Ga₂AlAsSb₂ (space group No. 44), neutral Ga vacancy defect (Vac_Ga) (next to 2 As and 2 Sb), 30-atom cell, chemical potentials of the pure elements / PW91 (remark: doubtful: it includes the strain energy of another functional's geometry) / defect formation energy: 2.0 eV